Simulation summary

compound, case, theory, remark, quadrupole coupling C_Q of ¹¹⁵In [MHz]
am-InGaZnO4, "In atom (bonded to 5 O at 2.05 to 2.20 Å), quenched, defect-free, sample ID 5", r2SCAN with semicore states, "such values missed their lab check, which had only other elements; a learned potential made the glass", -100